Calculations on ReZrSi [P6̄2m] with r2SCAN yield a ρ_calc of 10.56 g/cm3, a cohesive energy of the solid of 6.80 eV/atom and a density of states at the Fermi level of 0.24 per eV per atom.

Calculations on GaInTeO₆ [P321] with r2SCAN+rVV10 yield a ρ_calc of 6.72 g/cm3, an E_hull (compound itself excluded from the hull) of 71 meV/atom and a cohesive energy of the solid of 4.44 eV/atom.

Calculations on Nb₃N₂ [Pbcn] with r2SCAN+rVV10 yield a ρ_calc of 8.26 g/cm3, an E_hull (compound itself excluded from the hull) of 262 meV/atom, a cohesive energy of the solid of 6.95 eV/atom and a density of states at the Fermi level of 0.36 per eV per atom.

Calculations on B2 AlSc [Pm3̄m] with r2SCAN yield a ρ_calc of 3.12 g/cm3, an E_hull (compound itself excluded from the hull) of 6 meV/atom, a cohesive energy of the solid of 4.28 eV/atom and a density of states at the Fermi level of 0.36 per eV per atom.

With r2SCAN, we obtain for RbBaZnBO₄H₄F₄ [I4̄] a ρ_calc of 3.48 g/cm3 and a cohesive energy of the solid of 4.44 eV/atom.

Calculations on Si₂H₂Se₃ [P6₁] with r2SCAN yield a ρ_calc of 2.86 g/cm3, an E_hull (compound itself excluded from the hull) of 15 meV/atom and a cohesive energy of the solid of 3.42 eV/atom.

With r2SCAN+rVV10, we obtain for GaTlO₃ [P6₃/mmc] a ρ_calc of 8.79 g/cm3 and a cohesive energy of the solid of 4.26 eV/atom.

With PBEsol, we obtain for Ta₆LiC₆F₂ [P4̄m2] a ρ_calc of 11.88 g/cm3, an E_hull (compound itself excluded from the hull) of 60 meV/atom and a density of states at the Fermi level of 0.20 per eV per atom.

With r2SCAN, we obtain for YGa2 [P6/mmm] a ρ_calc of 6.07 g/cm3, an E_hull (compound itself excluded from the hull) of -63 meV/atom, a cohesive energy of the solid of 4.04 eV/atom and a density of states at the Fermi level of 0.36 per eV per atom.

Calculations on TaMoNiB2 [Imm2] with r2SCAN yield a ρ_calc of 11.20 g/cm3, an E_hull (compound itself excluded from the hull) of -21 meV/atom, a cohesive energy of the solid of 6.78 eV/atom and a density of states at the Fermi level of 0.39 per eV per atom.

Calculations on TiZrSi [Fmmm] with r2SCAN yield a ρ_calc of 5.33 g/cm3, an E_hull (compound itself excluded from the hull) of 121 meV/atom, a cohesive energy of the solid of 5.73 eV/atom and a density of states at the Fermi level of 0.53 per eV per atom.

Calculations on ScZrOs2 [P4/mmm] with r2SCAN yield a ρ_calc of 12.64 g/cm3, an E_hull (compound itself excluded from the hull) of 11 meV/atom, a cohesive energy of the solid of 6.99 eV/atom and a density of states at the Fermi level of 0.43 per eV per atom.

Calculations on Mn₅B₆ [Cmmm] with r2SCAN yield a ρ_calc of 6.24 g/cm3, an E_hull (compound itself excluded from the hull) of 17 meV/atom, a cohesive energy of the solid of 5.26 eV/atom and a density of states at the Fermi level of 0.29 per eV per atom.

With r2SCAN+rVV10, we obtain for HfOS [P2₁3] a ρ_calc of 8.28 g/cm3, an E_hull (compound itself excluded from the hull) of -19 meV/atom and a cohesive energy of the solid of 7.06 eV/atom.

With r2SCAN+rVV10, we obtain for SnCuLa [P6₃/mmc] a ρ_calc of 7.17 g/cm3, a cohesive energy of the solid of 4.62 eV/atom and a density of states at the Fermi level of 0.169 per eV per atom.

Calculations on WAlO₄ [C2/m] with r2SCAN yield a ρ_calc of 7.69 g/cm3, an E_hull (compound itself excluded from the hull) of -16 meV/atom and a cohesive energy of the solid of 6.53 eV/atom. When WAlO4 (C2/m) is measured, the density is 7.69 g/cm³ (single crystal).